Relaxed structures from a DFT study of interstitial O near the interface of amorphous Al2O3 on amorphous In3GaZn2O8

They can include metastable forms and reference structures, such as a clean host or a free molecule. Learned potentials proposed many of the starting structures, and made any amorphous part.

A periodic cell (Al104Ga20In60O317Zn40), relaxed in HSE06:
541
Lattice="11 11 0 -11 11 0 0 0 26.1985" pbc="T T T"
O -3.452 9.466 0.24
O 7.539 9.465 0.245
O 0.328 10.058 0.198
O 0.326 21.057 0.206
In -2.761 3.509 0.419
In -2.758 14.518 0.391
O -5.467 7.186 0.613
O 5.532 7.18 0.597
In 2.59 3.753 0.658
In 2.583 14.75 0.669
Zn -4.062 11.231 0.782
Zn 6.922 11.216 0.818
Zn -7.396 11.333 0.764
Zn 3.595 11.341 0.773
O -1.738 5.146 1.025
O -1.763 16.166 1.015
Ga -5.255 16.301 1.034
Ga -5.25 5.305 1.05
In 3.469 7.471 1.093
O 1.321 7.716 1.127
In -1.607 9.086 1.074
O -5.001 14.195 1.129
O 6 14.185 1.146
In 3.463 18.46 1.089
O 1.31 18.706 1.131
In -1.62 20.086 1.085
O 3.877 5.226 1.41
In 0.114 6.012 1.408
O 3.88 16.218 1.417
In 0.095 17.005 1.412
Zn 0.064 2.413 1.617
Zn 0.062 13.385 1.614
O -1.805 2.242 1.722
O -7.723 9.667 1.738
O 3.278 9.673 1.743
O -1.813 13.246 1.691
Zn -9.659 9.702 1.947
Zn 1.341 9.716 1.945
O -7.684 13.029 1.905
O 3.309 13.028 1.926
O 1.069 3.967 2.262
O 1.055 14.947 2.267
O -1.494 7.472 2.381
O -5.122 11.122 2.41
O 5.858 11.118 2.446
O -1.542 18.479 2.398
O -2.116 10.486 2.575
O 8.862 10.486 2.589
O -10.116 11.788 2.566
O 0.877 11.774 2.578
O -4.438 5.669 2.741
Zn -2.495 5.708 2.733
O -4.475 16.669 2.747
Zn -2.534 16.715 2.721
In -5.627 13.117 2.763
In 5.363 13.12 2.783
O -7.089 7.26 3.138
O 3.943 7.277 3.141
Zn 4.176 5.179 3.411
Zn 4.135 16.184 3.426
Ga -0.661 11.06 3.531
Ga 10.346 11.077 3.487
Ga -8.628 12.527 3.464
Ga 2.358 12.519 3.482
Zn -2.105 13.7 3.523
Zn -2.104 2.687 3.561
O 0.617 6.497 3.595
In -6.729 9.426 3.57
O 0.283 9.426 3.638
In 4.294 9.451 3.568
O 0.573 17.479 3.582
O 0.257 20.428 3.622
O 7.169 12.949 3.949
O -3.818 12.952 3.93
O -1.518 4.472 4.026
O -1.551 15.486 4.01
Ga -0.75 7.724 4.093
In -3.724 10.689 4.13
Ga -0.792 18.714 4.104
O -4.849 8.923 4.181
O 6.163 8.936 4.201
In 7.288 10.701 4.191
O -6.242 14.498 4.168
O 4.754 14.519 4.184
In 0.695 4.436 4.3
Zn 2.36 7.096 4.3
O -7.441 11.342 4.271
O 3.542 11.338 4.3
In 0.66 15.418 4.302
Zn 2.308 18.093 4.278
O -0.961 1.44 4.619
In -4.524 6.896 4.568
In 6.456 6.913 4.589
O -0.935 12.486 4.603
O 2.718 5.261 4.822
O 2.669 16.261 4.825
O 1.805 2.576 4.867
O 1.788 13.568 4.885
O -2.418 7.147 4.958
O -2.444 18.131 5.001
O -8.07 8.699 5.202
O 2.979 8.693 5.239
Zn 1.225 9.482 5.393
Zn 1.173 20.482 5.391
O -2.128 10.178 5.542
O 8.832 10.163 5.649
In -4.658 13.884 5.595
In 6.324 13.88 5.613
O -4.082 4.994 5.668
O -4.127 15.992 5.665
O -0.127 8.1 5.882
O -0.142 19.069 5.865
Zn -6.63 11.492 6.025
O -4.606 11.485 5.974
O 6.373 11.486 6.019
In -2.021 15.974 6.046
In -1.98 4.926 6.068
Zn 4.36 11.487 6.058
In 3.157 3.866 6.2
O -5.839 6.896 6.204
In 3.131 14.869 6.203
O 0.17 4.894 6.265
O 5.199 6.944 6.275
O 0.126 15.848 6.272
Zn 1.179 1.6 6.506
In -1.831 12.047 6.465
In 9.222 12.023 6.539
Zn 1.177 12.586 6.527
O -6.44 13.377 6.59
O 4.53 13.381 6.602
O -2.892 2.921 6.74
O -2.867 13.946 6.741
In -2.083 8.399 6.775
O -9.9 10.676 6.862
O 1.186 10.653 6.879
In -2.08 19.393 6.868
Zn 0.413 6.593 7.063
In -7.107 8.215 7.069
In 3.925 8.257 7.132
Zn 0.391 17.566 7.056
O -0.399 2.278 7.319
Zn -5.121 5.459 7.275
Zn -5.114 16.464 7.301
O -6.638 10.237 7.549
O -0.392 13.029 7.488
O -1.625 6.413 7.612
O 4.357 10.279 7.62
O -1.644 17.383 7.632
O 2.181 2.793 7.742
O 2.139 13.819 7.75
O 1.813 18.755 7.832
O 1.807 7.771 7.877
O -3.797 8.717 7.873
O 7.204 8.742 7.997
In -4.523 10.738 7.971
In 6.51 10.761 8.029
O 4.185 15.7 8.04
O 4.192 4.7 8.062
Ga 0.951 9.475 8.24
Ga 0.951 20.479 8.227
O -2.606 11.531 8.377
O 8.44 11.576 8.478
In -6.935 13.517 8.675
In 4.015 13.518 8.689
O -0.774 20.023 8.705
O -0.797 9.151 8.814
In -3.188 13.758 8.84
In 7.779 13.778 8.818
O -4.162 4.829 8.892
O -4.995 12.695 8.913
O 5.967 12.709 8.93
O -4.171 15.806 8.913
In 0.41 3.015 9.042
O -6.571 7.947 9.141
In 0.377 13.991 9.105
Zn -2.364 5.623 9.212
O 4.398 8.009 9.233
Zn -2.362 16.573 9.245
O -1.549 3.869 9.689
In -4.426 8.08 9.742
O -1.553 14.823 9.715
Zn 2.273 7.512 9.825
O -9.102 9.589 9.816
O 1.855 9.64 9.849
In -6.969 10.003 9.807
In 3.987 10.09 9.85
Zn 2.222 18.498 9.791
O 0.102 1.119 9.9
In 6.577 8.159 9.896
O -7.552 11.971 9.903
In 4.829 5.24 10.016
O 3.313 12.049 9.983
In 4.76 16.238 9.993
O -4.865 10.096 10.134
O 6.085 10.185 10.198
In -1.705 11.075 10.173
O -0.087 12.286 10.329
Ga -0.884 19.047 10.295
O 1.782 3.792 10.391
O -2.506 7.204 10.4
Ga -0.858 8.068 10.36
In 9.352 11.236 10.36
O 1.791 14.788 10.381
O -2.515 18.168 10.402
O 0.512 6.922 10.647
Zn -9.299 11.456 10.596
O 0.486 17.904 10.623
Zn 1.571 11.441 10.681
O -6.381 14.283 10.691
O 4.588 14.289 10.695
Zn -5.05 12.603 10.899
O -3.012 12.659 10.873
Zn 5.935 12.667 10.924
O 7.971 12.798 10.868
O 3.169 17.334 11.024
O 3.194 6.312 11.054
O -5.031 6.522 11.07
O 5.997 6.518 11.15
O -1.165 9.52 11.542
O -1.218 20.489 11.468
Ga -7.994 13.913 11.552
Ga 2.961 13.857 11.567
In -1.968 3.288 11.79
In 1.363 16.347 11.834
In 1.37 5.351 11.855
In -1.797 13.961 11.882
O -7.228 9.494 12.012
O 3.713 9.548 12.029
Zn -3.267 6.592 12.189
O -8.717 12.366 12.235
Zn -3.127 17.431 12.171
In -6.528 7.443 12.279
In 4.467 7.493 12.284
O 2.113 12.384 12.313
O -0.196 3.971 12.408
O -0.162 14.973 12.437
O -3.037 15.562 12.626
O -0.533 0.858 12.668
O -3.174 4.704 12.68
O 6.199 8.571 12.729
O -5.575 12.168 12.677
O 5.382 12.258 12.71
O -4.762 8.441 12.783
Zn -5.444 10.272 12.799
Zn 5.502 10.363 12.812
O 2.866 15.183 12.841
O 2.852 4.163 12.877
O -1.549 1.638 13.329
Ga -1.085 9.002 13.332
O -0.969 12.41 13.32
Ga -1.083 20.06 13.284
Ga 1.044 1.404 13.535
O -2.312 18.663 13.503
O -2.296 7.617 13.559
Ga 0.852 12.468 13.608
In -8.494 9.395 13.665
In 2.452 9.433 13.67
O 0.609 8.382 13.76
O 0.607 19.438 13.759
O 0.818 5.651 14.006
O 3.403 7.513 14.01
O 0.82 16.71 13.977
O 3.417 18.481 14.016
Al -0.111 4.191 14.137
Ga -5.088 13.025 14.195
O -5.325 14.869 14.225
Al -0.058 15.228 14.158
Ga 5.847 13.094 14.251
O 5.609 14.938 14.261
Al -3.485 15.214 14.293
Al -3.554 4.274 14.353
Zn 3.868 4.513 14.37
Zn 3.791 15.54 14.388
O -3.289 13.418 14.469
In 7.1 8.532 14.598
O -9.499 10.972 14.559
O 1.359 10.97 14.563
O 0.813 2.788 14.691
In -3.883 8.491 14.661
O -4.663 10.429 14.697
O 6.342 10.482 14.708
O 7.603 13.515 14.672
O 9.444 10.015 14.838
O 0.934 13.905 14.756
O -1.573 9.955 14.861
Al 0.707 18.112 14.943
O -1.594 4.516 15.034
Al 0.708 7.071 14.954
O -1.563 15.493 15.055
In -1.85 12.093 15.225
In 9.024 12.113 15.339
O -3.748 5.733 15.425
O -3.733 16.698 15.365
O -7.925 9.349 15.746
O 3.04 9.368 15.736
O 4.041 5.763 15.923
O -0.812 7.259 15.896
Al -7.38 7.613 15.881
Al 3.616 7.621 15.86
O -5.762 12.57 15.918
O -0.829 18.272 15.861
Al -2.04 5.97 15.983
O -5.402 7.678 15.999
O 5.607 7.685 15.956
O 5.177 12.577 15.953
O 4.022 16.77 15.961
Al -2.042 16.967 15.963
O 2.979 3.515 16.244
O 1.9 6.854 16.2
O 1.885 17.872 16.203
Al -1.243 8.97 16.333
Al -9.145 10.518 16.283
Al 1.811 10.533 16.271
Al -4.863 11.063 16.304
Al 6.087 11.077 16.32
O 2.977 14.54 16.32
Al -1.243 19.987 16.29
Al 5.758 5.866 16.408
Al 1.179 2.629 16.469
Al -5.265 5.862 16.454
Al 1.213 13.654 16.521
O 8.062 8.518 16.613
O -0.652 2.065 16.715
Al 2.35 5.175 16.694
O -2.933 8.486 16.663
O -0.623 13.077 16.698
Al 2.338 16.202 16.729
O -3.186 11.421 16.792
O 0.281 9.73 16.948
O 7.755 11.408 16.863
O 2.034 12.147 16.899
O -8.982 12.152 16.89
Al -6.477 13.873 16.937
O 0.29 20.728 16.925
O 0.622 4.296 17.004
Al 4.503 13.882 16.992
O 0.622 15.329 17.057
O -5.279 15.186 17.223
O 5.713 15.184 17.26
Al -1.241 3.586 17.427
O 5.46 9.848 17.411
O -5.514 9.856 17.419
Al -1.23 14.598 17.399
Al -4.479 8.283 17.525
Al 6.527 8.296 17.491
O -2.123 16.178 17.546
O -2.125 5.163 17.559
O -2.967 13.904 17.834
O 3.816 7.746 17.868
O -7.181 7.756 17.889
O 8.023 13.897 17.879
O -4.398 6.412 18.007
O -4.389 17.424 17.966
Al -3.755 4.47 18.144
Al -3.749 15.47 18.116
O -8.425 10.278 18.209
O 2.572 10.268 18.232
Al -6.936 9.412 18.349
Al -3.099 12.249 18.345
O 2.51 5.3 18.447
Al 4.054 9.397 18.355
Al 7.869 12.25 18.406
O -6.813 13.051 18.441
O 4.174 13.048 18.489
O 2.51 16.325 18.476
Al 0.821 9.637 18.683
Al 2.514 12.143 18.731
Al -8.476 12.159 18.713
Al 0.809 20.642 18.671
O 1.41 2.59 18.833
O 1.407 13.594 18.819
Al 2.672 6.96 18.953
Al 2.675 17.981 18.978
Al 1.081 4.378 19.11
Al 1.071 15.39 19.102
O -0.807 3.513 19.205
O 1.302 8.012 19.166
O 6.789 8.565 19.249
O -4.548 11.639 19.166
O 6.422 11.628 19.201
O -0.817 14.519 19.195
O 1.301 19.029 19.176
O -4.211 8.559 19.274
O -0.865 9.115 19.281
O -0.873 20.12 19.272
O 0.015 5.772 19.448
O -1.688 11.908 19.364
O 9.305 11.908 19.386
Al -0.134 12.875 19.546
O 0.011 16.784 19.457
Al -0.13 1.866 19.554
O -10.236 11.222 19.567
O 0.765 11.229 19.566
Al -3.815 6.83 19.724
Al -3.817 17.836 19.694
O -3.526 4.771 19.898
Al -0.36 7.459 19.914
O -3.528 15.776 19.87
Al -0.366 18.468 19.916
Al -1.591 5.066 19.965
O -2.1 6.834 20.043
Al -5.944 12.581 19.959
Al 5.032 12.571 20.004
Al -1.595 16.072 19.955
O -2.106 17.841 20.038
O -6.503 9.396 20.142
O 4.493 9.383 20.145
Al -4.654 10.03 20.293
Al 6.337 10.018 20.301
Al -1.542 10.382 20.263
Al 9.452 10.373 20.27
O -7.666 11.917 20.391
O 3.308 11.904 20.428
O 3.397 6.796 20.551
O 3.404 17.806 20.568
O 1.803 4.34 20.919
O -5.098 6.423 20.902
O 5.897 6.421 20.869
O 1.807 15.342 20.918
O -5.115 13.873 20.963
O 5.88 13.863 20.992
O -3.055 10.243 21.06
O 7.938 10.239 21.066
O 0.417 1.918 21.29
Al -6.206 7.804 21.305
Al 4.792 7.795 21.291
O 0.417 12.926 21.283
Al -4.893 15.671 21.322
Al 6.105 15.665 21.347
O -5.458 11.41 21.379
O 5.525 11.394 21.408
Al -7.233 10.525 21.474
Al 3.756 10.497 21.495
Al -10.078 11.205 21.474
Al 0.93 11.213 21.469
O -1.188 4.656 21.639
O 0.122 7.444 21.626
O 2.04 9.838 21.55
O -8.943 9.853 21.556
O -1.192 15.664 21.631
O 0.122 18.457 21.628
Al 2.912 5.523 21.658
O -0.618 10.433 21.74
O 10.381 10.421 21.744
Al 2.912 16.524 21.664
O -4.871 8.837 21.965
O 6.133 8.82 21.956
Al 1.339 3.117 22.101
Al 1.341 14.121 22.099
O 4.327 4.596 22.216
O 4.327 15.598 22.233
Al -4.517 12.717 22.296
Al 6.482 12.701 22.321
Al 1.664 8.174 22.391
Al 1.669 19.178 22.397
Al 0.079 5.774 22.528
Al 0.075 16.779 22.522
O -7.412 8.287 22.591
O 3.59 8.295 22.576
Al -3.477 9.608 22.647
Al 7.515 9.604 22.653
O -2.86 13.321 22.687
O 8.139 13.317 22.704
O 1.852 6.327 22.814
O -3.851 15.877 22.828
O 1.846 17.328 22.814
O -3.851 4.872 22.851
Al -2.204 4.13 22.995
O -8.273 13.431 23.016
O 2.727 13.439 23.026
Al -2.205 15.131 22.983
O 0.604 4.066 23.344
O -7.048 10.939 23.283
O 3.939 10.928 23.303
O 0.6 15.069 23.339
Al -0.591 10.007 23.428
O -10.014 11.429 23.436
O 0.989 11.432 23.433
Al -0.595 21.008 23.437
O -2.064 8.914 23.459
Al -6.887 14.412 23.516
Al 4.114 14.413 23.533
O -2.068 19.918 23.467
O -4 11.107 23.553
O 6.99 11.103 23.559
O -5.444 13.401 23.682
O 5.552 13.393 23.703
O -1.234 5.9 23.757
O -1.233 16.906 23.754
O 0.704 8.82 23.855
Al -8.382 11.869 23.879
Al 2.616 11.878 23.887
O 0.702 19.82 23.862
O -6.036 6.452 24.1
O 4.964 6.456 24.07
Al -6.899 7.92 24.217
Al 4.102 7.923 24.206
Al -2.477 12.526 24.248
Al -4.494 16.778 24.231
Al -4.491 5.775 24.252
Al -5.616 10.817 24.329
Al 5.378 10.818 24.341
Al 8.533 12.537 24.269
Al -1.8 7.396 24.407
Al -1.801 18.397 24.409
O -1.679 3.367 24.611
O -1.201 11.328 24.555
O 9.802 11.33 24.566
O -1.682 14.37 24.598
O -3.491 7.133 24.838
O -5.655 9.116 24.809
O 5.348 9.113 24.802
O -3.494 18.131 24.829
Al 0.056 3.829 24.978
Al 0.054 14.828 24.972
O 2.781 8.06 25.34
O -7.011 14.39 25.298
O 3.988 14.385 25.315
O 2.775 19.056 25.346
Al 0.507 0.591 25.358
Al 0.501 11.592 25.351
O -4.422 4.637 25.602
Al 0.98 8.411 25.615
O -8.676 11.603 25.551
O 2.319 11.615 25.558
O -3.563 12.795 25.635
Al -5.335 13.583 25.584
Al 5.664 13.575 25.603
O -4.429 15.635 25.578
Al 0.973 19.408 25.621
O 7.44 12.791 25.653
O -0.777 7.778 25.78
Al -4.497 8.226 25.817
Al 6.504 8.224 25.81
O -5.832 11.765 25.816
O 5.168 11.758 25.835
O 0.418 13.306 25.849
O -0.787 18.781 25.788
O 0.428 2.307 25.855
O 1.015 4.922 25.974
O 1.006 15.918 25.981
